First-principles data

With B3LYP-D4/C-PCM with no outer waters, we obtain for aqueous [Sn(NO3)(OH)3(H2O)2] (octahedral, singlet, ligand bound by 1 O; ligand, in any protonation state: nitrate) a bond length from Sn to the ligand's O of 2.203 Å, a shortest bond length from Sn to hydroxide of 1.997 Å, a longest bond length from Sn to hydroxide of 2.011 Å, a shortest bond length from Sn to water of 2.233 Å and a longest bond length from Sn to water of 2.260 Å.

Calculations on the aqueous [Sn(HO2)(OH)5]²⁻ ion (octahedral, singlet, ligand bound by 1 O, protonated at O; ligand, in any protonation state: peroxide) with B3LYP-D4/C-PCM with no outer waters yield a bond length from Sn to the ligand's O of 2.158 Å, a shortest bond length from Sn to hydroxide of 2.071 Å and a longest bond length from Sn to hydroxide of 2.116 Å.

With B3LYP-D4/C-PCM with no outer waters, we obtain for [Sn(H3SiO4)(OH)3(H2O)2] (solvent: water) (distorted octahedral, singlet, ligand bound by 1 O, protonated at O ×3; ligand, in any protonation state: silicate) a bond length from Sn to the ligand's O of 2.033 Å, a shortest bond length from Sn to hydroxide of 2.017 Å, a longest bond length from Sn to hydroxide of 2.046 Å and a bond length from Sn to water of 2.277 Å.